Simulation summary

According to r²SCAN, the (101) surface of SrFe2As2 (space group I4/mmm) (11.3 Å film) (remark: doubtful) has a mean density of states in a window of roughly ±0.2 eV centred on EF of 0.890 states/eV per atom.